Simulation summary

MgMnN$_2$ (R$\bar{3}$m) by r²SCAN → net magnetization 0.00 μ_B/atom